Computed values

PtCoSi₄ in P4/mmm
functional: BEEF-vdW
bulk modulus: 157 GPa

Ga₃In₃Se₂STe₃ in P1
functional: r2SCAN+D3(BJ)
average distance from S to its 3 nearest neighbors: 2.494 Å